First-principles data

Within DFT-r2SCAN, Ti2WP2 in No. 127 is found to have an electrons per atom (filled shells, Ti 3d) of 3.1, a band centre from the Fermi level (filled shells, Ti 3d) of -2.77 eV, an electrons per atom (filled shells, W 5d) of 5.3, a band centre from the Fermi level (filled shells, W 5d) of -3.00 eV, an electrons per atom (filled shells, P 3p) of 3.6 and a band centre from the Fermi level (filled shells, P 3p) of -5.37 eV.
Within r²SCAN+U+rVV10, CsTiI2Cl in No. 63 is found to have a sizes of spin moments (with spin-orbit coupling, Ti) of 1.50 μB.
Within DFT-r2SCAN, Fe5IrPt2 in No. 139 is found to have a shear modulus of 61.2 GPa, a Young's modulus of 167 GPa, a Poisson ratio of 0.37, a density of 13.3 g/cm³, a hydrostatic bulk modulus of 210 GPa and a universal anisotropy index of 2.3.
Within DFT-r2SCAN, Zr3Ni2Si3 in No. 63 is found to have a reflectance (450 nm) of 46 %, a reflectance (550 nm) of 49 %, a reflectance (633 nm) of 49 % and a reflectance (650 nm) of 49 %.
silver permanganate in No. 14 was studied in r²SCAN shifted to the HSE06 gap, where its calculated onset above band gap equals 0.04 eV, its onset of direct absorption at 10 per μm equals 1.77 eV, its direct absorption at 589 nm equals 44 per μm and its efficiency of an ideal solar cell 0.5 μm thick by direct absorption equals 31.1 %.
Within r²SCAN+rVV10, BaGa2Br8 in No. 13 is found to have a nearest neighbours (Ga–Br) of 2.34 Å and a nearest neighbours (Ba–Br) of 3.30 Å.
Zr2Ir2BiSb in No. 6 was studied in DFT-r2SCAN, where its volume equals 21.7 Å³/atom.
Within r²SCAN+U, YCrF5 in No. 14 is found to have a magnetisation of 0.39 T.
Within r²SCAN+rVV10, TlMgScCl6 in P-31c is found to have a hole mass (in the ab plane) of 1.1 m_e and a hole mass (along c) of 0.59 m_e.
PuP4O12 in No. 12 was studied in r²SCAN+U, where its electrons per atom (filled shells, Pu 6d) equals 1.4, its band centre from the valence band top (filled shells, Pu 6d) equals -4.26 eV, its electrons per atom (filled shells, Pu 5f) equals 4.6, its band centre from the valence band top (filled shells, Pu 5f) equals -1.47 eV, its electrons per atom (filled shells, P 3p) equals 1.1 and its band centre from the valence band top (filled shells, P 3p) equals -5.94 eV.
C3H9SBr in No. 11 was studied in r²SCAN+rVV10, where its bulk over shear modulus equals 2.50, its longitudinal sound speed equals 3.24 km/s, its transverse sound speed equals 1.66 km/s, its mean sound speed equals 1.86 km/s, its Debye temperature equals 254 K and its minimum lattice thermal conductivity equals 0.77 W/(m K).
Tl3UF8 in I4/mmm was studied in r²SCAN+U, where its formation energy equals -2.87 eV/atom.
trinickel boride in No. 62 was studied in DFT-r2SCAN, where its absorption of a small sphere in water (400 to 700 nm) equals 19 μm²/μm³ and its absorption of a small sphere in water (700 to 1350 nm) equals 4.3 μm²/μm³.
Within DFT-r2SCAN, Ge3(PO4)F3 in P1 is found to have an elastic constant (C44) of 10.9 GPa, an elastic constant (C55) of 12.2 GPa, an elastic constant (C66) of 8.7 GPa, an elastic constant (C14) of 1.7 GPa, an elastic constant (C15) of 1.1 GPa and an elastic constant (C16) of -1.7 GPa.
Within DFT-r2SCAN, Pt3Al2 in P-3m1 is found to have a states at Fermi level with spin-orbit coupling of 0.62 per eV per atom and a cohesive energy with spin-orbit coupling of 5.41 eV/atom.
La2Au2Al in No. 12 was studied in DFT-r2SCAN, where its states at Fermi level with spin-orbit coupling equals 0.83 per eV per atom.